Within r²SCAN, PbGe$_4$O$_9$ (C2) (+3.6% uniaxial strain along [100]) is found to have an energy relative to the unstrained cell of 6.174 meV/atom and a uniaxial stress, positive in tension of 4.453 GPa.

When MnB (Pnma) at ambient pressure is measured, the band gap is 0 eV (a metal, no gap). MnB (I4$_1$/amd) (at 10 GPa) was studied in GGA-PBEsol, where its computed band gap equals 0.00 eV.

1T-PtS2 (P-3m1) was studied in GLLB-SC, where its computed smallest direct gap equals 1.327 eV.

1T-HfS$_2$ (+2% uniaxial strain along [0001], other dimensions held) was studied in r2SCAN+D3(BJ), where its hole mass (harmonic mean over directions) equals 0.818 m_e, its energy relative to the unstrained cell equals 0.754 meV/atom and its uniaxial stress, positive in tension equals 0.643 GPa.

Within DD-r2SCANH, Si$_4$H$_8$N$_2$S$_2$ (C2/c) (-1% biaxial strain in the (100) plane) is found to have a computed smallest direct gap of 6.264 eV.

Within r²SCAN, Pb$_3$Ti$_2$O$_5$F$_4$ (I4/mmm) (at 16 GPa) is found to have a change in volume of -9.725 %.

MgPb2Sn2Se5 (R3m) was studied in PET-OMAD-S (machine-learned potential), where its bulk modulus equals 52 GPa.

LaCeCu$_2$Si$_2$ (P$\bar{3}$m1) was studied in optB86b-vdW+U, where its computed band gap equals 0.00 eV.

Within GGA-PBEsol, HfZrIr2Co2Cd2 (P-4m2) is found to have a formation energy of -0.30 eV/atom.

Within GGA-PBEsol, Zr$_3$ZnIn$_2$ (P4/mmm) is found to have a volume of 20.1 Å³/atom.

Within DFT-LDA, Co$_4$Pt$_5$Cu (P4/mmm) (+3% biaxial strain in the (001) plane) is found to have a volume of 13.0 Å³/atom.

Rh$_4$Cu$_2$In$_2$BC (I4/mmm) was studied in GGA-PBEsol (remark: without LO-TO splitting), where its highest zone-center phonon equals 725 cm-1.